Q: What does detailed balance with unit sticking on r²SCAN+rVV10//rev-vdW-DF2 give for MoO2I on Si-terminated tetragonal MoSi2(112) (remark: the same calculation in rev-vdW-DF2 missed its lab check on binding energies; the surface itself rearranges)?
A: The log10 of the desorption rate constant in s⁻¹ at 200 °C is -37.9, the log10 of the desorption rate constant in s⁻¹ at 300 °C is -28.0 and the log10 of the desorption rate constant in s⁻¹ at 400 °C is -21.0.

Task: estimate the detailed balance with unit sticking on r²SCAN+rVV10//rev-vdW-DF2 result for BHCl2 adsorbed on Rh(211) (remark: the same calculation in rev-vdW-DF2 missed its lab check on binding energies; some starts fell apart, so it may be short-lived; the slab's lower magnetic state isn't used).
Answer: log10 of the desorption rate constant in s⁻¹ at 200 °C -8.7, log10 of the desorption rate constant in s⁻¹ at 300 °C -4.2 and log10 of the desorption rate constant in s⁻¹ at 400 °C -1.2

Task: estimate the detailed balance with unit sticking on RPBE//rev-vdW-DF2 result for CH2CCH2 adsorbate on Ni-terminated δ-Ni2Si(100) (lattice axes b < a < c) (remark: the same calculation in rev-vdW-DF2 missed its lab check on binding energies).
Answer: log10 of the desorption rate constant in s⁻¹ at 200 °C 8.6, log10 of the desorption rate constant in s⁻¹ at 300 °C 10.1 and log10 of the desorption rate constant in s⁻¹ at 400 °C 11.1

Q: What does detailed balance with unit sticking on RPBE//rev-vdW-DF2 give for CH2CCHCCH on Al/Ni-terminated NiAl(110) (remark: the same calculation in rev-vdW-DF2 missed its lab check on binding energies)?
A: The log10 of the desorption rate constant in s⁻¹ at 200 °C is 4.0, the log10 of the desorption rate constant in s⁻¹ at 300 °C is 6.8 and the log10 of the desorption rate constant in s⁻¹ at 400 °C is 8.7.

Q: What does detailed balance with unit sticking on rev-vdW-DF2 give for CH3CHCH2 adsorbed on C54-TiSi2(111) with Si termination (remark: this method missed its lab check on binding energies)?
A: The log10 of the desorption rate constant in s⁻¹ at 200 °C is 10.5, the log10 of the desorption rate constant in s⁻¹ at 300 °C is 11.8 and the log10 of the desorption rate constant in s⁻¹ at 400 °C is 12.7.

Q: What does detailed balance with unit sticking on optB88-vdW//rev-vdW-DF2 give for BH2Cl(ads) on Cu(111) (remark: the same calculation in rev-vdW-DF2 missed its lab check on binding energies)?
A: The log10 of the desorption rate constant in s⁻¹ at 200 °C is 7.3, the log10 of the desorption rate constant in s⁻¹ at 300 °C is 8.9 and the log10 of the desorption rate constant in s⁻¹ at 400 °C is 10.0.

Task: estimate the detailed balance with unit sticking on optB88-vdW//rev-vdW-DF2 result for AlBr adspecies on the Al termination of Al3Ta(110) (remark: the same calculation in rev-vdW-DF2 missed its lab check on binding energies; the surface itself rearranges; some starts fell apart, so it may be short-lived).
Answer: log10 of the desorption rate constant in s⁻¹ at 200 °C 1.0, log10 of the desorption rate constant in s⁻¹ at 300 °C 3.6 and log10 of the desorption rate constant in s⁻¹ at 400 °C 5.4

Task: estimate the detailed balance with unit sticking on rev-vdW-DF2 result for C2H2 adspecies on the Si termination of NiSi2(111) (remark: this method missed its lab check on binding energies).
Answer: log10 of the desorption rate constant in s⁻¹ at 200 °C -2.3, log10 of the desorption rate constant in s⁻¹ at 300 °C 1.1 and log10 of the desorption rate constant in s⁻¹ at 400 °C 3.5

Q: What does detailed balance with unit sticking on RPBE//rev-vdW-DF2 give for CH2CHCCH adsorbate on IrSi(011) with Si termination, indexed with axes b < a < c (remark: the same calculation in rev-vdW-DF2 missed its lab check on binding energies)?
A: The log10 of the desorption rate constant in s⁻¹ at 200 °C is 2.5, the log10 of the desorption rate constant in s⁻¹ at 300 °C is 5.5 and the log10 of the desorption rate constant in s⁻¹ at 400 °C is 7.6.

Q: What does detailed balance with unit sticking on rev-vdW-DF2 give for AlH2Cl adsorbed on an aluminum-terminated γ-TiAl(110) slab (remark: this method missed its lab check on binding energies; a bond is so stretched that an adsorbate may be little more than its pieces)?
A: The log10 of the desorption rate constant in s⁻¹ at 200 °C is -4.7, the log10 of the desorption rate constant in s⁻¹ at 300 °C is -1.0 and the log10 of the desorption rate constant in s⁻¹ at 400 °C is 1.6.

Task: estimate the detailed balance with unit sticking on optB88-vdW//rev-vdW-DF2 result for SiFI3 adspecies on the Si termination of Mo3Si(110) (remark: the same calculation in rev-vdW-DF2 missed its lab check on binding energies; some starts fell apart, so it may be short-lived).
Answer: log10 of the desorption rate constant in s⁻¹ at 200 °C -7.0, log10 of the desorption rate constant in s⁻¹ at 300 °C -2.8 and log10 of the desorption rate constant in s⁻¹ at 400 °C 0.1

Task: estimate the detailed balance with unit sticking on r²SCAN+rVV10//rev-vdW-DF2 result for Al(C2H5)2Cp adsorbed on Al-terminated Al3Ti(110) (remark: the same calculation in rev-vdW-DF2 missed its lab check on binding energies).
Answer: log10 of the desorption rate constant in s⁻¹ at 200 °C 7.2, log10 of the desorption rate constant in s⁻¹ at 300 °C 9.1 and log10 of the desorption rate constant in s⁻¹ at 400 °C 10.5